First-principles data

[r2SCAN+rVV10] ordered ZnTe0.6Se0.4 (P2221, orthorhombic): formation enthalpy = -0.6 eV atom⁻¹
[r2SCAN+U] In3Fe4CoO12 (P63/mmc, hexagonal) (remark: the magnetic order is undecided): site magnetic moment (max.) = 3.83 μB, magnetic polarization J = 0.00 T
[HSE06, with r2SCAN's spin-orbit correction] ordered ZnSe0.5S0.5 (Pca21, orthorhombic): calculated cell absorber Eg = 2.87 eV
[r2SCAN+U] NbNi2O5 (P2/c, monoclinic): calculated E_gap = 1.0 eV
[r2SCAN] TiSi2N4 (Pnma, orthorhombic): ρ_calc = 3.79 g/cc, energy of cohesion = 6.00 eV atom⁻¹
[r2SCAN] TiIn2Sn (P2/m): ρ_calc = 7.31 g/cc, energy relative to competing phases = 15 meV atom⁻¹, energy of cohesion = 3.38 eV atom⁻¹, Fermi-level density of states = 0.42 per eV per atom
[r2SCAN] Zr3O (P6222, hexagonal): formation enthalpy = -1.5 eV atom⁻¹
[G₀W₀@HSE06] InAgF4 (R-3m, rhombohedral): lowest direct HSE06+G0W0 bandgap = 4.95 eV, minimum direct gap minus fundamental gap (G0W0 on HSE06) = 0.00 eV